Calculated properties

Task: estimate the rev-vdW-DF2 result for Ti(HBr)(NH2)Br3 on the mixed nitrogen/titanium-terminated TiN (100) surface (remark: a bond is so stretched that an adsorbate may be little more than its pieces; some starts fell apart, so it may be short-lived).
Answer: shortest Ti-N distance (adsorbate Ti, surface N) 1.98 angstrom, d_min(Ti_ads-Ti_surf) 2.96 angstrom, shortest Br-Ti distance (adsorbate Br, surface Ti) 2.67 angstrom, shortest N-Ti distance (adsorbate N, surface Ti) 2.15 angstrom, Br–H bond length in the adsorbate 1.44 angstrom and longest titanium-bromine bond length in the adsorbate 2.58 angstrom